Calculations on tetragonal Rb$_5$AgPoO$_2$ (No. 123) with r2SCAN+rVV10 yield a calculated bandgap of 1.31 eV.